Simulation summary

With SevenNet-0 (machine-learned potential), we obtain for a (10-10) slab of RuCo3 [P-3m1] (11.1 Å thin film) a surface energy of 2.23 J/m².
With r2SCAN+SOC, we obtain for the (010) surface of Sc2Pt4AlGe [Amm2] (5.3 Å film) (remark: doubtful: it includes the strain energy of another functional's geometry) a surface energy of 1.80 J/m².
With PBEsol, we obtain for a (1 1 0) slab of Pt4Pd5Zn4 [I4/m] (13.7 Å thin film) a surface energy of 1.99 J/m².
With MACE-MPA-0 (machine-learned potential), we obtain for the (010) surface of Mn3Ru2CoAs3 [Amm2] (5.5 Å film) a surface energy of 1.28 J/m².
Calculations on a (0 0 1) slab of hafnium(IV) nitride (Hf3N4) [C2/m] (5.4 Å thin film) with PET-MAD-S 1.6 (machine-learned potential) yield a surface energy of 1.59 J/m².
With revTPSS, we obtain for the (100) surface of Ca2CrN3 [P-1] (4.7 Å film) (remark: doubtful: it includes the strain energy of another functional's geometry) a surface energy of 0.97 J/m².
Calculations on the (11-20) surface of CaAu2AgAl2 [P-3m1] (8.9 Å film) with r²SCAN yield a surface energy of 1.07 J/m².
Calculations on a (1 1 0) slab of CsClF [I4/mmm] (9.0 Å thin film) with r²SCAN yield a surface energy of 0.12 J/m².
Calculations on a (10-10) slab of Zr2RuGa3 [P6_3/mmc] (9.0 Å thin film) with r²SCAN yield a surface energy of 1.57 J/m².
Calculations on a (0 1 0) slab of scandium(III) telluride (Sc2Te3) [Immm] (17.3 Å thin film) with BEEF-vdW (remark: doubtful: it includes the strain energy of another functional's geometry) yield a surface energy of 0.28 J/m².
Calculations on a (1 0 0) slab of Sc2Cu2In [P4/mbm] (14.3 Å thin film) with r2SCAN+D3(BJ)+SOC yield a surface energy of 1.91 J/m².
With PBEsol, we obtain for a (11-20) slab of Sc2SiS [R-3m] (9.2 Å thin film) a surface energy of 1.51 J/m².
With r²SCAN, we obtain for a (11-20) slab of V3Mo2 [R-3m] (4.2 Å thin film) a surface energy of 2.89 J/m².
With mBEEF, we obtain for a (1 0 0) slab of SrLaAgSe3 [P2_1/m] (15.3 Å thin film) (remark: doubtful: it includes the strain energy of another functional's geometry) a surface energy of 0.55 J/m².
With PBEsol, we obtain for a (11-20) slab of Ca3InO [P6_3/mmc] (13.7 Å thin film) a surface energy of 0.94 J/m².
Calculations on a (11-20) slab of WC-type ZrSe (21.2 Å thin film) with HSE06 (remark: doubtful: it includes the strain energy of another functional's geometry) yield a surface energy of 1.59 J/m².